DFT results

(101̄0) Bi1 Ga6 Li1 O12 surface (#148)
functional: r²SCAN+rVV10
semilocal ionisation potential IP = E_vac − EV: 7.45 eV
semilocal EA: 5.63 eV

(0001) Mo2 Ni6 O17 Ta2 surface (#155)
functional: r²SCAN+U+rVV10
semilocal ionisation potential IP = E_vac − EV: 8.72 eV
semilocal EA: 5.46 eV

(21̄1̄6) F3 Pb1 surface (#148), atoms: as cut
functional: r²SCAN+rVV10
semilocal ionisation potential IP = E_vac − EV: 9.43 eV
semilocal EA: 6.47 eV

SiC (Pbam), (010) surface, against: water
functional: r²SCAN+rVV10
semilocal ionisation potential IP = E_vac − EV: 5.84 eV
semilocal EA: 3.20 eV
measured: SiC (4H, P63mc): electron affinity = 3.2 eV; SiC (cubic, F-43m): ionisation energy = 7 eV (photoemission threshold)

Bi5InO6(NO3)4F2 (P2), (001) surface
functional: r²SCAN+rVV10
semilocal ionisation potential IP = E_vac − EV: 8.42 eV
semilocal EA: 5.49 eV

BiZn3O3F5 (P21/m), (20-1) surface
functional: r²SCAN+rVV10
semilocal ionisation potential IP = E_vac − EV: 8.10 eV
semilocal EA: 7.32 eV

Y2CBr2 (P-3m1), (0001) surface, against: TiO2
functional: r²SCAN+rVV10
semilocal ionisation potential IP = E_vac − EV: 5.87 eV
semilocal EA: 4.75 eV

(110) Mg1 Rb1 Si1 Te3 surface (#12)
functional: r²SCAN+rVV10
semilocal ionisation potential IP = E_vac − EV: 4.95 eV
semilocal EA: 2.71 eV

(0001) Cd1 Cl2 F1 H3 O1 surface (#164)
functional: r²SCAN+rVV10
semilocal ionisation potential IP = E_vac − EV: 8.30 eV
semilocal EA: 4.09 eV

(0001) Ca5 Cd4 F1 H1 O9 surface (#164)
functional: r²SCAN+rVV10
semilocal ionisation potential IP = E_vac − EV: 6.98 eV
semilocal EA: 4.26 eV

(010) Al5 Ga2 N6 O2 Rb1 surface (#36)
functional: r²SCAN+rVV10
semilocal ionisation potential IP = E_vac − EV: 0.84 eV
semilocal EA: -2.42 eV

Ga2O3 (C2/m), (001) surface
functional: r²SCAN+rVV10
remark: the crystal distorts in a learned potential
semilocal ionisation potential IP = E_vac − EV: 8.49 eV
semilocal EA: 6.87 eV
measured: Ga2O3 (β): electron affinity = 4 eV (bulk)

GaAl3N4 (P63mc), (10-10) surface, against: CdTe
functional: r²SCAN+rVV10
semilocal ionisation potential IP = E_vac − EV: 6.24 eV
semilocal EA: 2.26 eV

(100) F1 Ga1 O1 surface (#59), atoms: as cut
functional: r²SCAN+rVV10
semilocal ionisation potential IP = E_vac − EV: 6.18 eV
semilocal EA: 2.28 eV

(010) dialuminum triselenide surface (#9)
functional: DFT-r2SCAN
semilocal ionisation potential IP = E_vac − EV: 5.93 eV
semilocal EA: 3.32 eV

(010) Cs1 Cu1 O3 Sn1 surface (#15)
functional: r²SCAN+rVV10
semilocal ionisation potential IP = E_vac − EV: 2.78 eV
semilocal EA: 1.69 eV

(100) tin(IV) oxide surface (#62)
functional: r²SCAN+rVV10
semilocal ionisation potential IP = E_vac − EV: 8.33 eV
semilocal EA: 6.33 eV
measured: SnO2 (P42/mnm): ionisation energy = 7.9 eV, electron affinity = 4.8 eV

NaAlTe2 (I-42d), (101) surface, against: water
functional: r²SCAN+rVV10
remark: from the mean of two faces 0.4 eV apart; about 0.4 eV less on a face of like energy
semilocal ionisation potential IP = E_vac − EV: 5.69 eV
semilocal EA: 2.86 eV

(0001) lithium bismuthate surface (#148), atoms: as cut
functional: r²SCAN+rVV10
semilocal ionisation potential IP = E_vac − EV: 6.09 eV
semilocal EA: 4.37 eV

(0001) Ag1 F18 Nb3 surface (#148)
functional: r²SCAN+rVV10
semilocal ionisation potential IP = E_vac − EV: 10.04 eV
semilocal EA: 8.62 eV

(112̄0) tristrontium tungstate surface (#148)
functional: DFT-r2SCAN
remark: from the mean of two faces 0.7 eV apart; about 0.3 eV less on a face of like energy
semilocal ionisation potential IP = E_vac − EV: 4.77 eV
semilocal EA: 1.08 eV

HgZn6O7 (R3), (41-50) surface
functional: r²SCAN+rVV10
semilocal ionisation potential IP = E_vac − EV: 6.02 eV
semilocal EA: 5.63 eV

PbZn(BO3)2 (R-3), (10-14) surface
functional: r²SCAN+rVV10
semilocal ionisation potential IP = E_vac − EV: 7.69 eV
semilocal EA: 5.82 eV

Ga3SbO6F2 (Cmmm), (100) surface
functional: r²SCAN+rVV10
remark: about 0.3 eV more on a face of like energy
semilocal ionisation potential IP = E_vac − EV: 8.28 eV
semilocal EA: 5.97 eV